Compound; Symmetry; System; Theory; Quadrupole coupling eQVzz/h of ¹⁷O [MHz]; Net spin on the atom (in its Voronoi cell) [electrons]
α-quartz SiO2; P3221; N on O's site, charge 0, spin 1/2, about C1 symmetry, nucleus: O with 2 Si at 1.61 Å, 2.69 Å from the atom with the most spin, the lower in isotropic coupling's size of 2 such; r²SCAN on HSE06 geometries; -5.07; 0.005